Task: estimate the HISS result for a Ge dangling bond (backed by two Ge and one Si) with B in place of the Ge near the interface of SiO2 on relaxed Si0.25Ge0.75(001) (0.5 Å into the Si0.25Ge0.75 from interface 2) (remark: one site in one model; one charge is only metastable; the same calculation in HSE06 missed its lab check).
Answer: Fermi level position above the Si<sub>0.25</sub>Ge<sub>0.75</sub> VBM where the stable charge state changes between +2 and +1 -0.29 eV, Fermi level position above the Si<sub>0.25</sub>Ge<sub>0.75</sub> VBM where the stable charge state changes between +2 and 0 -1.45 eV and Fermi level position above the Si<sub>0.25</sub>Ge<sub>0.75</sub> VBM where the stable charge state changes between +1 and 0 -2.62 eV